{"formula": "hydroxylated α-Al2O3(0001) with 15.3 bridging OH/nm²", "case": "reaction O-WCl4* + H2O → O-WCl3(OH)* + HCl (co-reactant's ligand exchange; following O-H* + WCl5 → O-WCl4* + HCl; the grafted W is bonded to one O of the surface), lateral cell area of 1.37 nm²", "xc": "transition-state theory on r2SCAN+rVV10", "remark": "this method missed its lab check on barriers", "log10 of the rate of crossing the barrier in s⁻¹ (from the gas at 1 Torr, per free site, 100 °C)": -0.6, "log10 of the rate of crossing the barrier in s⁻¹ (from the gas at 1 Torr, per free site, 200 °C)": -0.1, "log10 of the rate of crossing the barrier in s⁻¹ (from the gas at 1 Torr, per free site, 300 °C)": 0.2, "log10 of the rate of crossing the barrier in s⁻¹ (from the gas at 1 Torr, per free site, 400 °C)": 0.5, "log10 of the rate constant of crossing the barrier in s⁻¹ (from the adsorbed state, 100 °C)": 1.2, "log10 of the rate constant of crossing the barrier in s⁻¹ (from the adsorbed state, 200 °C)": 3.6}
{"formula": "adsorbate-free β-Ga2O3(010)", "case": "reaction H2 → H* + H* (dissociative adsorption), lateral cell area of 1.37 nm²", "xc": "transition-state theory on RPBE//r2SCAN+rVV10", "remark": "r2SCAN+rVV10 missed its lab check on barriers", "log10 of the rate of crossing the barrier in s⁻¹ (from the gas at 1 Torr, per free site, 100 °C)": 0.8, "log10 of the rate of crossing the barrier in s⁻¹ (from the gas at 1 Torr, per free site, 200 °C)": 1.3, "log10 of the rate of crossing the barrier in s⁻¹ (from the gas at 1 Torr, per free site, 300 °C)": 1.6, "log10 of the rate of crossing the barrier in s⁻¹ (from the gas at 1 Torr, per free site, 400 °C)": 1.9}
{"formula": "2×1-reconstructed Si(001) with rebonded SB steps, otherwise H-terminated", "case": "reaction SiH2Cl2(g) → SiH2Cl* + Cl* (dissociative adsorption) at two neighbouring rebonded atoms at a step's foot (bare Si and bare Si), lateral cell area of 4.73 nm²", "xc": "transition-state theory on r2SCAN+rVV10", "remark": "this method missed its lab check on barriers; a lower path may exist", "log10 of the rate of crossing the barrier in s⁻¹ (from the gas at 1 Torr, per free site, 400 °C)": 2.4, "log10 of the rate of crossing the barrier in s⁻¹ (from the gas at 1 Torr, per free site, 600 °C)": 2.2, "log10 of the rate of crossing the barrier in s⁻¹ (from the gas at 1 Torr, per free site, 800 °C)": 2.2, "log10 of the rate of crossing the barrier in s⁻¹ (from the gas at 1 Torr, per free site, 1000 °C)": 2.2, "log10 of the rate constant of crossing the barrier in s⁻¹ (from the adsorbed state, 400 °C)": 10.7, "log10 of the rate constant of crossing the barrier in s⁻¹ (from the adsorbed state, 600 °C)": 10.9}
{"formula": "fluorinated anatase TiO2(101), with 10.3 F per nm²", "case": "ligand transfer F* + AlCl(CH3)2 → CH3* + AlFCl(CH3), which hands CH3 to a top Ti atom (originally bonded to 4 O and 2 F), A = 1.16 nm² per surface cell", "xc": "transition-state theory on RPBE//r2SCAN+rVV10", "remark": "r2SCAN+rVV10 missed its lab check on barriers; a higher saddle may lie on the way; the path was followed in a higher electronic state", "log10 of the rate of crossing the barrier in s⁻¹ (from the gas at 1 Torr, per free site, 150 °C)": -14.6, "log10 of the rate of crossing the barrier in s⁻¹ (from the gas at 1 Torr, per free site, 250 °C)": -12.0, "log10 of the rate of crossing the barrier in s⁻¹ (from the gas at 1 Torr, per free site, 350 °C)": -10.2}
{"formula": "bare ZnS(110) (zinc-blende phase)", "case": "etch step CCl4(g) → CCl3 (near the surface, with no covalent bond to it) + Cl (on 1 Zn), where the CCl3 is held as a cation (CCl4 breaking its C-Cl bond), A = 1.22 nm² per surface cell", "xc": "transition-state theory on RPBE//r2SCAN+rVV10", "remark": "not checked against measurements; the saddle may be that of another motion", "log10 of the rate of crossing the barrier in s⁻¹ (from the gas at 1 Torr, per free site, 25 °C)": -21.7, "log10 of the rate of crossing the barrier in s⁻¹ (from the gas at 1 Torr, per free site, 250 °C)": -11.3, "log10 of the rate of crossing the barrier in s⁻¹ (from the gas at 1 Torr, per free site, 600 °C)": -5.6}
{"formula": "chlorine-passivated germanium (111) surface", "case": "reaction GeCl2(g) + Cl* → GeCl3* (insertion in a surface bond) at a surface Ge atom, lateral cell area of 1.25 nm²", "xc": "transition-state theory on rev-vdW-DF2//r2SCAN+rVV10", "remark": "not checked against measurements", "log10 of the rate of crossing the barrier in s⁻¹ (from the gas at 1 Torr, per free site, 300 °C)": -5.8, "log10 of the rate of crossing the barrier in s⁻¹ (from the gas at 1 Torr, per free site, 400 °C)": -4.8, "log10 of the rate of crossing the barrier in s⁻¹ (from the gas at 1 Torr, per free site, 500 °C)": -4.1, "log10 of the rate constant of crossing the barrier in s⁻¹ (from the adsorbed state, 300 °C)": 3.2, "log10 of the rate constant of crossing the barrier in s⁻¹ (from the adsorbed state, 400 °C)": 4.4, "log10 of the rate constant of crossing the barrier in s⁻¹ (from the adsorbed state, 500 °C)": 5.3}
{"formula": "α-cristobalite SiO2(101) with a single-silanol density of 4.9 nm⁻²", "case": "reaction O-H* + SiHMe3 → O-SiMe3* + H2 (first ligand exchange), lateral cell size 1.63 nm²", "xc": "transition-state theory on RPBE//r2SCAN+rVV10", "remark": "r2SCAN+rVV10 missed its lab check on barriers", "log10 of the rate of crossing the barrier in s⁻¹ (from the gas at 1 Torr, per free site, 100 °C)": -24.8, "log10 of the rate of crossing the barrier in s⁻¹ (from the gas at 1 Torr, per free site, 200 °C)": -19.3, "log10 of the rate of crossing the barrier in s⁻¹ (from the gas at 1 Torr, per free site, 300 °C)": -15.7, "log10 of the rate of crossing the barrier in s⁻¹ (from the gas at 1 Torr, per free site, 400 °C)": -13.2}
{"formula": "monoclinic ZrO2(-111) hydroxylated to 4.5 bridging OH/nm²", "case": "reaction O-Zr(OtBu)3* + H2O → O-Zr(OH)(OtBu)2* + tBuOH (co-reactant's ligand exchange; following O-H* + Zr(OtBu)4 → O-Zr(OtBu)3* + tBuOH; the grafted Zr is bonded to two O of the surface), lateral cell size 1.33 nm²", "xc": "transition-state theory on r2SCAN+rVV10", "remark": "this method missed its lab check on barriers; a higher saddle may lie on the way; the barrier may be largely the molecule's release from another site", "log10 of the rate of crossing the barrier in s⁻¹ (from the gas at 1 Torr, per free site, 300 °C)": 3.5, "log10 of the rate of crossing the barrier in s⁻¹ (from the gas at 1 Torr, per free site, 400 °C)": 3.2, "log10 of the rate constant of crossing the barrier in s⁻¹ (from the adsorbed state, 100 °C)": -0.2, "log10 of the rate constant of crossing the barrier in s⁻¹ (from the adsorbed state, 200 °C)": 2.5, "log10 of the rate constant of crossing the barrier in s⁻¹ (from the adsorbed state, 300 °C)": 4.3, "log10 of the rate constant of crossing the barrier in s⁻¹ (from the adsorbed state, 400 °C)": 5.6}
{"formula": "m-HfO2(-111) fluorinated to 18.3 F per nm²", "case": "ligand transfer F* + SiBr4 → Br* + SiFBr3, which hands Br to a top Hf atom (originally bonded to 5 F and 3 O), A = 1.31 nm² per surface cell", "xc": "transition-state theory on HSE06-D3(BJ)//r2SCAN+rVV10", "remark": "r2SCAN+rVV10 missed its lab check on barriers; a higher saddle may lie on the way; a lower path may exist; the products lie above the transition state; the starting site has a lower form; the surface is metastable, as it has a lower form", "log10 of the rate of crossing the barrier in s⁻¹ (from the gas at 1 Torr, per free site, 150 °C)": -6.1, "log10 of the rate of crossing the barrier in s⁻¹ (from the gas at 1 Torr, per free site, 250 °C)": -4.9, "log10 of the rate of crossing the barrier in s⁻¹ (from the gas at 1 Torr, per free site, 350 °C)": -4.0, "log10 of the rate constant of crossing the barrier in s⁻¹ (from the adsorbed state, 150 °C)": -1.9, "log10 of the rate constant of crossing the barrier in s⁻¹ (from the adsorbed state, 250 °C)": 0.8, "log10 of the rate constant of crossing the barrier in s⁻¹ (from the adsorbed state, 350 °C)": 2.6}
{"formula": "Si0.5Ge0.5(100): OH on each dimer Si, H on each dimer Ge, on alternate sides of the row", "case": "etch step (*GeH)(*Si)2Si(OH) + H2O(g) → (*Si)2Si(OH)2 + *GeH2 (H2O breaking the Si-Ge dimer bond), site Si initially bonded to O (1.66 Å), Si (2.35 Å), Si (2.37 Å) and Ge (2.47 Å), 1.22 nm² cell", "xc": "transition-state theory on RPBE//r2SCAN+rVV10", "remark": "r2SCAN+rVV10 missed its lab check on barriers; one random arrangement of the alloy", "log10 of the rate of crossing the barrier in s⁻¹ (from the gas at 1 Torr, per free site, 25 °C)": -19.2, "log10 of the rate of crossing the barrier in s⁻¹ (from the gas at 1 Torr, per free site, 250 °C)": -10.0, "log10 of the rate of crossing the barrier in s⁻¹ (from the gas at 1 Torr, per free site, 600 °C)": -5.0, "log10 of the rate constant of crossing the barrier in s⁻¹ (from the adsorbed state, 25 °C)": -11.2}
{"formula": "clean InAs(001) beta2(2x4)", "case": "reaction PH3(g) → PH2* + H* (dissociative adsorption) at the two atoms of one dimer (bare As and bare As), top dimer, 2.96 nm² surface cell", "xc": "transition-state theory on HSE06-D3(BJ)//r2SCAN+rVV10", "remark": "r2SCAN+rVV10 missed its lab check on barriers", "log10 of the rate of crossing the barrier in s⁻¹ (from the gas at 1 Torr, per free site, 400 °C)": -2.4, "log10 of the rate of crossing the barrier in s⁻¹ (from the gas at 1 Torr, per free site, 550 °C)": -1.3, "log10 of the rate of crossing the barrier in s⁻¹ (from the gas at 1 Torr, per free site, 700 °C)": -0.5, "log10 of the rate constant of crossing the barrier in s⁻¹ (from the adsorbed state, 400 °C)": 1.8, "log10 of the rate constant of crossing the barrier in s⁻¹ (from the adsorbed state, 550 °C)": 3.8, "log10 of the rate constant of crossing the barrier in s⁻¹ (from the adsorbed state, 700 °C)": 5.2}
{"formula": "H-terminated 4H-SiC(000-1) (one H per surface C atom)", "case": "etch step (*Si)3CH + HCl(g) → (*Si)3CCl + H2(g) (HCl replacing H), 0.98 nm² slab model", "xc": "transition-state theory on HSE06-D3(BJ)//r2SCAN+rVV10", "remark": "r2SCAN+rVV10 missed its lab check on barriers; on the hexagonally stacked one of this polytype's two terraces", "log10 of the rate of crossing the barrier in s⁻¹ (from the gas at 1 Torr, per free site, 25 °C)": -54.4, "log10 of the rate of crossing the barrier in s⁻¹ (from the gas at 1 Torr, per free site, 250 °C)": -29.2, "log10 of the rate of crossing the barrier in s⁻¹ (from the gas at 1 Torr, per free site, 600 °C)": -15.5, "log10 of the rate constant of crossing the barrier in s⁻¹ (from the adsorbed state, 25 °C)": -49.0, "log10 of the rate constant of crossing the barrier in s⁻¹ (from the adsorbed state, 250 °C)": -22.5}
{"formula": "β-Si3N4(0001), surface coverage 6.0 NH2 nm⁻² and 6.0 NH nm⁻²", "case": "reaction Co(CO)3(NO) → Co(CO)2(NO)* + CO (neutral ligand's displacement), lateral cell area of 1.50 nm²", "xc": "transition-state theory on rev-vdW-DF2//r2SCAN+rVV10", "remark": "not checked against measurements; a higher saddle may lie on the way", "log10 of the rate of crossing the barrier in s⁻¹ (from the gas at 1 Torr, per free site, 100 °C)": -9.5, "log10 of the rate of crossing the barrier in s⁻¹ (from the gas at 1 Torr, per free site, 200 °C)": -7.3, "log10 of the rate of crossing the barrier in s⁻¹ (from the gas at 1 Torr, per free site, 300 °C)": -5.8, "log10 of the rate of crossing the barrier in s⁻¹ (from the gas at 1 Torr, per free site, 400 °C)": -4.7, "log10 of the rate constant of crossing the barrier in s⁻¹ (from the adsorbed state, 100 °C)": -1.3, "log10 of the rate constant of crossing the barrier in s⁻¹ (from the adsorbed state, 200 °C)": 1.6}
{"formula": "bare InP film surface, (110) orientation", "case": "reaction WF6 → WF5* + F* (dissociative adsorption), lateral cell area of 1.47 nm²", "xc": "transition-state theory on HSE06-D3(BJ)//r2SCAN+rVV10", "remark": "r2SCAN+rVV10 missed its lab check on barriers", "log10 of the rate of crossing the barrier in s⁻¹ (from the gas at 1 Torr, per free site, 100 °C)": 1.5, "log10 of the rate of crossing the barrier in s⁻¹ (from the gas at 1 Torr, per free site, 200 °C)": 1.4, "log10 of the rate of crossing the barrier in s⁻¹ (from the gas at 1 Torr, per free site, 300 °C)": 1.5, "log10 of the rate of crossing the barrier in s⁻¹ (from the gas at 1 Torr, per free site, 400 °C)": 1.5, "log10 of the rate constant of crossing the barrier in s⁻¹ (from the adsorbed state, 100 °C)": 2.4, "log10 of the rate constant of crossing the barrier in s⁻¹ (from the adsorbed state, 200 °C)": 4.6}
{"formula": "otherwise clean GaN(10-10)", "case": "reaction NH3(g) + CH3* → NH2* + CH4(g) (exchange with a surface group; the molecule's H atom bonds to the surface group's C atom, and the rest of the molecule stays on the surface) at a surface B atom next to N, a neighbouring N bears H, 1.32 nm² cell", "xc": "transition-state theory on HSE06-D3(BJ)//r2SCAN+rVV10", "remark": "not checked against measurements", "log10 of the rate of crossing the barrier in s⁻¹ (from the gas at 1 Torr, per free site, 700 °C)": 0.9, "log10 of the rate of crossing the barrier in s⁻¹ (from the gas at 1 Torr, per free site, 900 °C)": 1.2, "log10 of the rate of crossing the barrier in s⁻¹ (from the gas at 1 Torr, per free site, 1100 °C)": 1.5, "log10 of the rate constant of crossing the barrier in s⁻¹ (from the adsorbed state, 700 °C)": 3.9, "log10 of the rate constant of crossing the barrier in s⁻¹ (from the adsorbed state, 900 °C)": 5.6, "log10 of the rate constant of crossing the barrier in s⁻¹ (from the adsorbed state, 1100 °C)": 6.8}
{"formula": "diamond(100)-(2×1) with 1 H per dimer carbon (2 per dimer)", "case": "etch step (*C)2(*CH)CH + H2O(g) → (*C)(*CH)CH(OH) + *CH (H2O breaking the C-C back bond), 1.01 nm² slab model", "xc": "transition-state theory on r2SCAN+rVV10", "remark": "this method missed its lab check on barriers", "log10 of the rate of crossing the barrier in s⁻¹ (from the gas at 1 Torr, per free site, 25 °C)": -81.1, "log10 of the rate of crossing the barrier in s⁻¹ (from the gas at 1 Torr, per free site, 250 °C)": -44.9, "log10 of the rate of crossing the barrier in s⁻¹ (from the gas at 1 Torr, per free site, 600 °C)": -25.6, "log10 of the rate constant of crossing the barrier in s⁻¹ (from the adsorbed state, 25 °C)": -75.4}
{"formula": "GaN(10-10), with one NH2 on each top Ga and one H on each top N", "case": "reaction N-GaCl2* + NH3 → N-GaCl(NH2)* + HCl (co-reactant's ligand exchange; following N-H* + GaCl3 → N-GaCl2* + HCl; the grafted Ga is bonded to one N and one NH2 of the surface), 0.99 nm² cell", "xc": "transition-state theory on r2SCAN+rVV10", "remark": "this method missed its lab check on barriers; a higher saddle may lie on the way; the products lie above the transition state", "log10 of the rate of crossing the barrier in s⁻¹ (from the gas at 1 Torr, per free site, 100 °C)": -2.9, "log10 of the rate of crossing the barrier in s⁻¹ (from the gas at 1 Torr, per free site, 200 °C)": -2.0, "log10 of the rate of crossing the barrier in s⁻¹ (from the gas at 1 Torr, per free site, 300 °C)": -1.3, "log10 of the rate of crossing the barrier in s⁻¹ (from the gas at 1 Torr, per free site, 400 °C)": -0.8, "log10 of the rate constant of crossing the barrier in s⁻¹ (from the adsorbed state, 100 °C)": 1.3, "log10 of the rate constant of crossing the barrier in s⁻¹ (from the adsorbed state, 200 °C)": 3.4}
{"formula": "clean GaAs(110)", "case": "reaction NH2N(CH3)2(g) → NH2* + N(CH3)2* (dissociative adsorption; NH2 goes to the As atom and N(CH3)2 to the Ga atom) at two bonded surface atoms (bare Ga and bare As), 1.35 nm² cell", "xc": "transition-state theory on r2SCAN+rVV10", "remark": "this method missed its lab check on barriers; a spin crossing wasn't calculated", "log10 of the rate of crossing the barrier in s⁻¹ (from the gas at 1 Torr, per free site, 400 °C)": 0.8, "log10 of the rate of crossing the barrier in s⁻¹ (from the gas at 1 Torr, per free site, 550 °C)": 0.9, "log10 of the rate of crossing the barrier in s⁻¹ (from the gas at 1 Torr, per free site, 700 °C)": 1.0, "log10 of the rate constant of crossing the barrier in s⁻¹ (from the adsorbed state, 400 °C)": 3.1, "log10 of the rate constant of crossing the barrier in s⁻¹ (from the adsorbed state, 550 °C)": 5.0, "log10 of the rate constant of crossing the barrier in s⁻¹ (from the adsorbed state, 700 °C)": 6.3}
{"formula": "unpassivated clean GaSb(110) surface", "case": "reaction Si2H6(g) → SiH3* + SiH3* (dissociative adsorption; SiH3 goes to the Sb atom and SiH3 to the Ga atom) at two bonded surface atoms (bare Ga and bare Sb), lateral cell area of 1.58 nm²", "xc": "transition-state theory on rev-vdW-DF2//r2SCAN+rVV10", "remark": "r2SCAN+rVV10 missed its lab check on barriers", "log10 of the rate of crossing the barrier in s⁻¹ (from the gas at 1 Torr, per free site, 400 °C)": -6.2, "log10 of the rate of crossing the barrier in s⁻¹ (from the gas at 1 Torr, per free site, 550 °C)": -4.7, "log10 of the rate of crossing the barrier in s⁻¹ (from the gas at 1 Torr, per free site, 700 °C)": -3.6, "log10 of the rate constant of crossing the barrier in s⁻¹ (from the adsorbed state, 400 °C)": 1.3, "log10 of the rate constant of crossing the barrier in s⁻¹ (from the adsorbed state, 550 °C)": 3.3, "log10 of the rate constant of crossing the barrier in s⁻¹ (from the adsorbed state, 700 °C)": 4.7}
{"formula": "(10-14) CoCl2", "case": "ligand transfer Cl* + CF3COOH → CF3COO* + HCl, which hands CF3COO to a top Co atom (originally bonded to 5 Cl), A = 1.49 nm² per surface cell", "xc": "transition-state theory on ωB97M-V//r2SCAN+rVV10", "remark": "r2SCAN+rVV10 missed its lab check on barriers; a lower path may exist; the products lie above the transition state", "log10 of the rate of crossing the barrier in s⁻¹ (from the gas at 1 Torr, per free site, 150 °C)": -0.7, "log10 of the rate of crossing the barrier in s⁻¹ (from the gas at 1 Torr, per free site, 250 °C)": -0.6, "log10 of the rate of crossing the barrier in s⁻¹ (from the gas at 1 Torr, per free site, 350 °C)": -0.5, "log10 of the rate constant of crossing the barrier in s⁻¹ (from the adsorbed state, 150 °C)": 2.7, "log10 of the rate constant of crossing the barrier in s⁻¹ (from the adsorbed state, 250 °C)": 4.5, "log10 of the rate constant of crossing the barrier in s⁻¹ (from the adsorbed state, 350 °C)": 5.8}
{"formula": "hydrogen-passivated germanium (001) surface with 2×1 periodicity", "case": "reaction SnCl2(g) + H* → SnHCl2* (insertion in a surface bond) at a surface Sn atom next to Ge, lateral cell area of 2.56 nm²", "xc": "transition-state theory on HSE06-D3(BJ)//r2SCAN+rVV10 with a ωB97M-V cluster correction", "remark": "not checked against measurements", "log10 of the rate of crossing the barrier in s⁻¹ (from the gas at 1 Torr, per free site, 300 °C)": -3.8, "log10 of the rate of crossing the barrier in s⁻¹ (from the gas at 1 Torr, per free site, 400 °C)": -3.0, "log10 of the rate of crossing the barrier in s⁻¹ (from the gas at 1 Torr, per free site, 500 °C)": -2.4, "log10 of the rate constant of crossing the barrier in s⁻¹ (from the adsorbed state, 300 °C)": 1.0, "log10 of the rate constant of crossing the barrier in s⁻¹ (from the adsorbed state, 400 °C)": 2.7, "log10 of the rate constant of crossing the barrier in s⁻¹ (from the adsorbed state, 500 °C)": 4.0}
{"formula": "otherwise H-terminated AlN(0001)", "case": "reaction GaCl(g) + NH2* → NH(GaHCl)* (insertion in a surface bond) at a surface Al atom, H coverage of 3/4 monolayer, adjacent Al-H group, surface supercell of 1.00 nm²", "xc": "transition-state theory on r2SCAN+rVV10", "remark": "not checked against measurements; a lower path may exist; the surface rearranged as it relaxed", "log10 of the rate of crossing the barrier in s⁻¹ (from the gas at 1 Torr, per free site, 1100 °C)": 1.8, "log10 of the rate of crossing the barrier in s⁻¹ (from the gas at 1 Torr, per free site, 1350 °C)": 1.9, "log10 of the rate of crossing the barrier in s⁻¹ (from the gas at 1 Torr, per free site, 1600 °C)": 2.0, "log10 of the rate constant of crossing the barrier in s⁻¹ (from the adsorbed state, 1100 °C)": 4.6, "log10 of the rate constant of crossing the barrier in s⁻¹ (from the adsorbed state, 1350 °C)": 6.0, "log10 of the rate constant of crossing the barrier in s⁻¹ (from the adsorbed state, 1600 °C)": 6.9}
{"formula": "otherwise bare GaP(110) surface", "case": "reaction H2(g) + CH3* → H* + CH4(g) (exchange with a surface group; the molecule's H atom bonds to the surface group's C atom, and the rest of the molecule stays on the surface) at a surface Ga atom, H adsorbed on a neighboring P atom, simulation cell of 1.25 nm²", "xc": "transition-state theory on rev-vdW-DF2//r2SCAN+rVV10", "remark": "not checked against measurements", "log10 of the rate of crossing the barrier in s⁻¹ (from the gas at 1 Torr, per free site, 400 °C)": -6.1, "log10 of the rate of crossing the barrier in s⁻¹ (from the gas at 1 Torr, per free site, 550 °C)": -4.5, "log10 of the rate of crossing the barrier in s⁻¹ (from the gas at 1 Torr, per free site, 700 °C)": -3.3}
{"formula": "ZrF4 in the amorphous phase", "case": "ligand transfer F* + TiCl4 → Cl* + TiFCl3, which hands Cl to a top Zr atom (originally bonded to 6 F), A = 1.39 nm² per surface cell", "xc": "transition-state theory on RPBE//r2SCAN+rVV10", "remark": "r2SCAN+rVV10 missed its lab check on barriers; a higher saddle may lie on the way; one site of one small amorphous model; the products lie above the transition state", "log10 of the rate of crossing the barrier in s⁻¹ (from the gas at 1 Torr, per free site, 150 °C)": -7.3, "log10 of the rate of crossing the barrier in s⁻¹ (from the gas at 1 Torr, per free site, 250 °C)": -5.8, "log10 of the rate of crossing the barrier in s⁻¹ (from the gas at 1 Torr, per free site, 350 °C)": -4.8}